Calculated properties

At the EAM (force field) level, the (101) surface of Mo2Co in I4/mcm (7.4 Å film) shows a surface energy of 2.3 J/m².

According to DFT-PBEsol, the (100) surface of AlBP2 in C2/m (17.6 Å film) has a surface energy of 0.8 J/m².